Simulation summary

Calculations on a surface O atom (bonded to 3 Hf, and to Hf of the adsorbate; 2.7 Å below the adsorbate-free surface's top heavy atom) beside the adsorbed product of the step O-Hf(NEtMe)3* + H2O → O-Hf(NEtMe)2(OH)* + HNEtMe (earlier: Hf(NEtMe)4 binds at O-H and loses NEtMe as HNEtMe) on a-HfO2 (6.7 OH/nm²) (surface concentration Γ = 0.84 nm⁻²) with r2SCAN ΔSCF on r2SCAN+rVV10 geometries (remark: its lab check passed, but had no case like this; one small patch, and a learned potential made the glass; the product may have lower forms) yield an O 1s BE (vs. E_vac of the adsorbate-free surface, one-point calibration to experiment) of 534.92 eV, a binding energy offset of the oxygen 1s photoemission peak from the substrate's own peak of 0.57 eV, an initial-state O 1s chemical shift referenced to the substrate signal of 0.46 eV and an O 1s XPS shift due to final-state effects, measured from the substrate's own peak of 0.11 eV.
With HSE06 ΔSCF on r2SCAN+rVV10 geometries, we obtain for a surface O atom (bonded to 3 La, and to Si of the adsorbate; 0.4 Å above the adsorbate-free surface's top heavy atom) beside reacted SiMe3Cl (split into C3H9Si (on O) and Cl (on La)) on bare hexagonal La2O3(0001) (coverage 0.83 per nm²) (remark: its lab check passed, but had no case like this; other products may be lower; a little less sure, as it converged slowly) an O 1s BE (vs. E_vac of the adsorbate-free surface, one-point calibration to experiment) of 535.25 eV.
With PBEsol ΔSCF on r2SCAN+rVV10 geometries, we obtain for a surface O atom (bonded to H and Si, and to Fe of the adsorbate; donating an H bond to O; 0.3 Å below the adsorbate-free surface's top heavy atom) beside the adsorbed product of the step Fe(CO)5 → Fe(CO)4* + CO on (101) surface of α-cristobalite SiO2 with a single-silanol density of 4.9 nm⁻² (surface concentration Γ = 0.61 nm⁻²) (remark: its lab check passed, but had no case like this; the product may have lower forms; less sure, as electrons probably drifted into a level that the hole pulls down) an O 1s BE (vs. E_vac of the adsorbate-free surface, one-point calibration to experiment) of 539.00 eV and a binding energy offset of the oxygen 1s photoemission peak from the substrate's own peak of 1.05 eV.
With PBEsol ΔSCF on r2SCAN+rVV10 geometries, we obtain for an O atom (bonded to C and Al, and to Al of the surface) of intact adsorbed AlMe2(OiPr) on amorphous Al2O3 bearing 7.2 fluorine atoms per square nanometer (surface concentration Γ = 0.90 nm⁻²) (remark: its lab check passed, but had no case like this; one small patch, and a learned potential made the glass; the surface is metastable, as it has a lower form; a bond of the surface opens) an O 1s BE (vs. E_vac of the adsorbate-free surface, one-point calibration to experiment) of 538.45 eV and a binding energy offset of the oxygen 1s photoemission peak from the substrate's own peak of 0.71 eV.